Calculations on interstitial H near SiO₂ on Si-strained Si₀.₇₅Ge₀.₂₅(110) (Si₀.₇₅Ge₀.₂₅, 9.5 Å from interface 2, bonding to Si: 2 at charge +1, 1 at charge -1) with TASK (remark: one site in one model; a metastable level in HSE06; the same calculation in HSE06 missed its lab check) yield a (+1/0) charge transition level above the VBM of Si₀.₇₅Ge₀.₂₅ of 0.54 eV and a (0/-1) charge transition level above the VBM of Si₀.₇₅Ge₀.₂₅ of 0.14 eV.